{"formula": "(101) surface of α-cristobalite SiO2 with a single-silanol density of 4.9 nm⁻²", "case": "C atom (in C2H7NSSb; bonded to 3 H and N; one of 2 alike) of the adsorbed product of the step O-Sb(NMe2)2* + H2S → O-Sb(NMe2)(SH)* + HNMe2 (earlier: Sb(NMe2)3 binds at O-H and loses NMe2 as HNMe2), coverage 0.61 × 10¹⁴ cm⁻²", "xc": "HSE06 ΔSCF on r²SCAN+rVV10 geometries", "remark": "not checked against measurements; the product may have lower forms; less sure, as electrons probably drifted into a level that the hole pulls down", "core-level C 1s binding-energy shift (relative to C bonded to 3 H and N in gaseous Sb(NMe2)3) [eV]": 0.53}
{"formula": "clean (0001) surface of ruthenium", "case": "C atom (bonded to 3 H and C; one of 3 alike) of intact adsorbed dicobalt hexacarbonyl tert-butylacetylene, coverage 0.63 × 10¹⁴ cm⁻²", "xc": "PBEsol ΔSCF on r²SCAN+rVV10 geometries", "remark": "not checked against measurements; partly dissociated, with a bond stretched by over 18%; a charge-transfer final state, so the main line may lie higher", "core-level C 1s binding-energy shift (relative to C bonded to 3 H and C in gaseous CCTBA, after adding the adsorbate-free surface's work function) [eV]": -1.40}
{"formula": "amorphous Ta2O5 with 4.7 OH per nm²", "case": "C atom (in C8H19N2Ta; bonded to 3 H and C; one of 5 alike) of the adsorbed product of the step O-H* + O-Ta(NtBu)(NEt2)2* → (O)2Ta(NtBu)(NEt2)* + HNEt2 (earlier: Ta(NtBu)(NEt2)3 binds at O-H and loses NEt2 as HNEt2), coverage 0.79 per nm²", "xc": "HSE06 ΔSCF on r²SCAN+rVV10 geometries", "remark": "not checked against measurements; one small patch, and a learned potential made the glass; the surface is metastable, as it has a lower form; the product may have lower forms", "core-level C 1s binding-energy shift (relative to C bonded to 3 H and C in gaseous Ta(NtBu)(NEt2)3, C-C 1.53 Å) [eV]": -0.59}
{"formula": "monoclinic ZrO2(-111) hydroxylated to 4.5 bridged OH groups/nm²", "case": "C atom (bonded to H, N and C, and to Zr of the surface) of intact adsorbed pyrrole, coverage 0.75 × 10¹⁴ cm⁻²", "xc": "r²SCAN ΔSCF on r²SCAN+rVV10 geometries", "remark": "not checked against measurements", "core-level C 1s binding-energy shift (relative to C bonded to H, N and C in gaseous pyrrole) [eV]": -1.00, "initial-state part of the C 1s shift (relative to C bonded to H, N and C in gaseous pyrrole) [eV]": 0.29, "final-state (screening) part of the C 1s shift (relative to C bonded to H, N and C in gaseous pyrrole) [eV]": -1.29}
{"formula": "non-crystalline Al2O3 carrying 7.2 fluorine atoms per nm² of surface", "case": "C atom (in CF; bonded to F, and to O and Al of the surface) of reacted CF2 (split into CF (on Al and O) and F (on Al)), coverage 0.90 × 10¹⁴ cm⁻²", "xc": "r²SCAN ΔSCF on r²SCAN+rVV10 geometries", "remark": "not checked against measurements; one small patch, and a learned potential made the glass; the surface is metastable, as it has a lower form; other products may be lower; less sure, as electrons probably drifted into a level that the hole pulls down", "core-level C 1s binding-energy shift (relative to C bonded to 2 F in gaseous CF2) [eV]": -2.36, "final-state (screening) part of the C 1s shift (relative to C bonded to 2 F in gaseous CF2) [eV]": -2.69}
{"formula": "SiO2 on 4H-SiC(1-100)", "case": "C atom (bonded to 4 Si at 1.88 to 1.92 Å; 4.8 Å from the defect's centre; 1.0 Å into the 4H-SiC from the interface) at interstitial H (charge +1; 1.3 Å into the amorphous SiO2 from the interface) in a stack", "xc": "r²SCAN ΔSCF on HSE06 geometries", "remark": "atoms' shifts narrowly missed their lab check; one small model of the interface", "core-level C 1s binding-energy shift (relative to the mean line inside the 4H-SiC without the defect) [eV]": 0.62}
{"formula": "bare AlN (10-10) substrate", "case": "C atom (bonded to F and 2 C, and to Al of the surface) of intact adsorbed hexafluorobutadiene, coverage 1.08 × 10¹⁴ cm⁻²", "xc": "PBEsol ΔSCF on r²SCAN+rVV10 geometries", "remark": "not checked against measurements; at best metastable, as a reacted form is lower", "core-level C 1s binding-energy shift (relative to C bonded to 2 C and F in gaseous C4F6) [eV]": -2.65}
{"formula": "hydroxylated hexagonal La2O3(0001), with 10.0 OH per nm²", "case": "C atom (bonded to O and 2 C, and to O of the surface) of intact adsorbed hexafluoroacetylacetone (enol), coverage 0.83 per nm²", "xc": "HSE06 ΔSCF on r²SCAN+rVV10 geometries", "remark": "not checked against measurements; one of several forms of this termination; the surface is metastable, as it has a lower form; a bond of the surface opens; a little less sure, as it converged slowly", "core-level C 1s binding-energy shift (relative to C bonded to O and 2 C in gaseous Hhfac, 1.23, 1.43 and 1.54 Å from its heavy neighbours) [eV]": -2.55}
{"formula": "Si0.5Ge0.5(100)-(2×1), with one Cl on each dimer atom", "case": "C atom (in C2H6Al; bonded to 3 H and Al; one of 2 alike) of reacted AlMe3 (split into C2H6AlCl (with Cl from the slab, on Cl) and CH3 (on Si)), coverage 0.82 per nm²", "xc": "HSE06 ΔSCF on r²SCAN+rVV10 geometries", "remark": "not checked against measurements; one random arrangement of the alloy; other products may be lower", "core-level C 1s binding-energy shift (relative to C bonded to 3 H and Al in gaseous AlMe3) [eV]": -0.96}
{"formula": "fluorinated wurtzite ZnO(10-10), with 11.9 F per nm²", "case": "C atom (in C5HF6O2; bonded to O and 2 C; one of 2 alike) of reacted hexafluoroacetylacetone (enol) (split into C5HF6O2 (on Zn) and H (on O)), coverage 0.75 per nm²", "xc": "PBEsol ΔSCF on r²SCAN+rVV10 geometries", "remark": "not checked against measurements; the surface is metastable, as it has a lower form; other products may be lower; less sure, as electrons probably drifted into a level that the hole pulls down", "core-level C 1s binding-energy shift (relative to C bonded to O and 2 C in gaseous Hhfac, a mean over 2 such atoms) [eV]": -0.94}
{"formula": "fluorinated monoclinic HfO2(-111), with 18.3 F per nm²", "case": "C atom (bonded to H and 2 C, and to Hf of the surface) of intact adsorbed MgCp2, coverage 0.76 per nm²", "xc": "PBEsol ΔSCF on r²SCAN+rVV10 geometries", "remark": "not checked against measurements; the surface is metastable, as it has a lower form; partly dissociated, with a bond stretched by over 18%; a bond of the surface opens", "core-level C 1s binding-energy shift (relative to C bonded to H, 2 C and Mg in gaseous MgCp2) [eV]": 1.17}
{"formula": "Si(100)-(2×1) with one OH and one H coadsorbed on each dimer in a non-alternating arrangement along the row", "case": "C atom (in COS; bonded to O and S, and to Si of the surface) of reacted COS (inserted into a surface Si-Si bond), coverage 0.85 × 10¹⁴ cm⁻²", "xc": "HSE06 ΔSCF on r²SCAN+rVV10 geometries", "remark": "not checked against measurements; the surface is metastable, as it has a lower form; other products may be lower; less sure, as electrons probably drifted into a level that the hole pulls down", "core-level C 1s binding-energy shift (relative to C bonded to O and S in gaseous COS) [eV]": -4.83}
{"formula": "bare Rh(111)", "case": "C atom (bonded to N and 2 C, and to Rh of the surface; one of 2 alike) of intact adsorbed benzotriazole, coverage 1.01 per nm²", "xc": "PBEsol ΔSCF on r²SCAN+rVV10 geometries", "remark": "not checked against measurements", "core-level C 1s binding-energy shift (relative to C bonded to N and 2 C in gaseous benzotriazole, a mean over 2 such atoms, after adding the adsorbate-free surface's work function) [eV]": -0.83}
{"formula": "clean (0001) surface of titanium", "case": "C atom (in C5HF4O2; bonded to 2 C and O, and to Ti of the surface) of reacted hexafluoroacetylacetone (enol) (split into C5HF4O2 (on Ti), 2 × F (on Ti) and H (on Ti)), coverage 0.84 × 10¹⁴ cm⁻²", "xc": "PBEsol ΔSCF on r²SCAN+rVV10 geometries", "remark": "not checked against measurements; other products may be lower", "core-level C 1s binding-energy shift (relative to C bonded to O and 2 C in gaseous Hhfac, 1.23, 1.43 and 1.54 Å from its heavy neighbours, after adding the adsorbate-free surface's work function) [eV]": -3.41}
{"formula": "bare Ge(100) p(2×2) surface with tilted dimers", "case": "C atom (bonded to 3 H and N; one of 8 alike) of intact adsorbed Ti(NMe2)4, coverage 0.78 × 10¹⁴ cm⁻²", "xc": "PBEsol ΔSCF on r²SCAN+rVV10 geometries", "remark": "not checked against measurements", "core-level C 1s binding-energy shift (relative to C bonded to 3 H and N in gaseous Ti(NMe2)4, a mean over 8 such atoms) [eV]": -0.19}
{"formula": "bare TiN (100) substrate", "case": "C atom (bonded to 3 H and N; one of 8 alike) of intact adsorbed Hf(NMe2)4, coverage 0.86 × 10¹⁴ cm⁻²", "xc": "r²SCAN ΔSCF on r²SCAN+rVV10 geometries", "remark": "not checked against measurements; the hole is probably overscreened in this small cell", "core-level C 1s binding-energy shift (relative to C bonded to 3 H and N in gaseous Hf(NMe2)4, a mean over 8 such atoms, after adding the adsorbate-free surface's work function) [eV]": -1.54, "final-state (screening) part of the C 1s shift (relative to C bonded to 3 H and N in gaseous Hf(NMe2)4, a mean over 8 such atoms, after adding the adsorbate-free surface's work function) [eV]": -1.95}
{"formula": "clean (110) surface of tungsten", "case": "C atom (bonded to H, 2 C and Mo; C-C 1.45 to 1.48 Å, C-Mo 2.27 Å) of intact adsorbed Mo(C6H6)2, coverage 0.88 × 10¹⁴ cm⁻²", "xc": "r²SCAN ΔSCF on r²SCAN+rVV10 geometries", "remark": "not checked against measurements; partly dissociated, with a bond stretched by over 18%", "core-level C 1s binding-energy shift (relative to C bonded to H, 2 C and Mo in gaseous Mo(C6H6)2, after adding the adsorbate-free surface's work function) [eV]": -1.37, "initial-state part of the C 1s shift (relative to C bonded to H, 2 C and Mo in gaseous Mo(C6H6)2, after adding the adsorbate-free surface's work function) [eV]": 1.08, "final-state (screening) part of the C 1s shift (relative to C bonded to H, 2 C and Mo in gaseous Mo(C6H6)2, after adding the adsorbate-free surface's work function) [eV]": -2.45}
{"formula": "clean (111) surface of palladium", "case": "C atom (bonded to 2 O and C) of intact adsorbed acetic acid, coverage 0.95 × 10¹⁴ cm⁻²", "xc": "r²SCAN ΔSCF on r²SCAN+rVV10 geometries", "remark": "not checked against measurements", "core-level C 1s binding-energy shift (relative to C bonded to 2 O and C in gaseous AcOH, after adding the adsorbate-free surface's work function) [eV]": -2.22, "initial-state part of the C 1s shift (relative to C bonded to 2 O and C in gaseous AcOH, after adding the adsorbate-free surface's work function) [eV]": 1.42, "final-state (screening) part of the C 1s shift (relative to C bonded to 2 O and C in gaseous AcOH, after adding the adsorbate-free surface's work function) [eV]": -3.64}
{"formula": "clean (0001) surface of β-Si3N4", "case": "C atom (in C6H14NSi; bonded to 3 H and C; one of 2 alike) of reacted SiH3(NiPr2) (split into C6H14NSi (on N and Si), H (on Si) and 2 × H (on N)), coverage 0.67 × 10¹⁴ cm⁻²", "xc": "PBEsol ΔSCF on r²SCAN+rVV10 geometries", "remark": "not checked against measurements; the surface is metastable, as it has a lower form; other products may be lower", "core-level C 1s binding-energy shift (relative to C bonded to 3 H and C in gaseous SiH3(NiPr2)) [eV]": -0.25}
{"formula": "InP", "case": "complex formed by a substitutional C impurity at the P site and a substitutional O impurity at the P site (C_P–O_P), charge 0, atom: C with 4 In at 2.18 to 2.26 Å, part of the defect", "xc": "PBEsol ΔSCF on r²SCAN geometries", "remark": "such values missed their lab check; one k-point can split like atoms by about 0.3 eV", "core-level C 1s binding-energy shift (relative to C on P's site at charge -1) [eV]": 0.36}
{"formula": "clean (111) surface of iridium", "case": "C atom (bonded to 3 H and N; one of 6 alike) of intact adsorbed ZrCp(NMe2)3, coverage 0.98 × 10¹⁴ cm⁻²", "xc": "r²SCAN ΔSCF on r²SCAN+rVV10 geometries", "remark": "not checked against measurements; at best metastable, as a reacted form is lower", "core-level C 1s binding-energy shift (relative to C bonded to 3 H and N in gaseous ZrCp(NMe2)3, after adding the adsorbate-free surface's work function) [eV]": 0.02}
{"formula": "cubic (zinc-blende) ZnS(110) with a 1:1 H2S:top-layer Zn ratio, one third of the H2S split to SH + H", "case": "C atom (in C2H6In; bonded to 3 H and In; one of 2 alike) of the adsorbed product of the step S-H* + InMe3 → S-InMe2* + CH4, coverage 0.82 × 10¹⁴ cm⁻²", "xc": "PBEsol ΔSCF on r²SCAN+rVV10 geometries", "remark": "not checked against measurements; the surface is metastable, as it has a lower form; the product may have lower forms", "core-level C 1s binding-energy shift (relative to C bonded to 3 H and In in gaseous InMe3) [eV]": -0.88}
{"formula": "bare NiSi(010), in the setting Pnma, whose b is the shortest axis", "case": "C atom (bonded to 3 H and N; one of 4 alike) of intact adsorbed Zr(NEtMe)4, coverage 0.44 per nm²", "xc": "PBEsol ΔSCF on r²SCAN+rVV10 geometries", "remark": "not checked against measurements; the thin slab distorts; the surface is metastable, as it has a lower form; partly dissociated, with a bond stretched by over 18%", "core-level C 1s binding-energy shift (relative to C bonded to 3 H and N in gaseous Zr(NEtMe)4, a mean over 4 such atoms, after adding the adsorbate-free surface's work function) [eV]": -0.75}
{"formula": "4H-SiC", "case": "complex formed by a substitutional Ti impurity at the Si site and a vacancy on the C sublattice (Ti_Si–V_C), 4H polytype, charge +2, on the C site with 4 Si at 1.88 to 1.90 Å and the Si site with 4 C at 1.88 to 1.89 Å, atom: C with 3 Si at 1.88 Å and 1 Ti at 2.00 Å, 2.0 Å from the defect", "xc": "HSE06 ΔSCF on r²SCAN geometries", "remark": "such values missed their lab check", "core-level C 1s binding-energy shift (relative to the same site in the perfect crystal) [eV]": 0.47, "core-level C 1s binding-energy shift (relative to the mean over C's sites in the perfect crystal) [eV]": 0.45}